Simulation summary

(001) Th5K2Si12 surface in Immm, #71 by DFT-PBE -> E_vac − E_F 1.53 eV